Formula	System	Method	Remark	Average surface M–F_2c bond length [Å]	Mean net Bader charge of surface F coordinated to 2 metal atoms [e]	Average surface M–O_2c bond length [Å]	Mean net Bader charge of surface O coordinated to 2 metal atoms [e]	Average surface M–O_3c bond length [Å]	Mean net Bader charge of surface O coordinated to 3 metal atoms [e]
free-standing α-Al$_2$O$_3$(10-10) slab (corundum, R-3c) with 12 cation layers	indexed on a 4.8 × 4.8 × 13.0 Å cell, with 2 × (O replaced by 2 F) on each face per 62 Å² cell	r2SCAN+rVV10	not checked against measurements	1.85	-0.88	1.74	-1.62	1.83	-1.64